With v2-sregTM, we obtain for BSi2P in I-42d (remark: doubtful) a mean electron mass of 0.30 m_e.